Simulation summary

crystal & symmetry & system & theory & strain energy Es [meV per atom] & ⟨σ∥⟩ (tension positive) [GPa] \\
\hline
lanthanum gallium oxide (LaGaO₃) & Imma & -0.8% biaxial strain parallel to (010) & PET-MAD-S 1.6 (machine-learned potential) & 1.516 & -2.593 \\